r2SCAN+SOC run on Ac2H4S2Sr [I4/mmm] finished: electron effective mass m* = 0.85 m_0
SCAN+rVV10 run on SrMg5SeS5 [P1] finished: electron effective mass m* = 0.45 m_0